Within DFT (LDA), InBN2 [P-4m2] (+1% biaxial strain in the (110) plane) is found to have a calculated bandgap of 0.8 eV.